Computed values

r2SCAN meta-GGA gives SrAg2Ga2 (I4/mmm, #139) (remark: metallic, and in good metals electrons carry most of the heat) a B/G of 3.08, a longitudinal sound velocity v_L of 3.64 km/s, a transverse wave speed c_T of 1.73 km/s, a mean sound speed of 1.95 km/s, a Debye temperature θ_D of 207 K and a minimum lattice thermal conductivity of 0.51 W/(m·K). r2SCAN meta-GGA gives ErPdPb (P-62m, #189) (remark: metallic, and in good metals electrons carry most of the heat) a B/G of 2.30, a longitudinal sound velocity v_L of 3.54 km/s, a transverse wave speed c_T of 1.86 km/s, a mean sound speed of 2.08 km/s, a Debye temperature θ_D of 220 K and a minimum lattice thermal conductivity of 0.51 W/(m·K).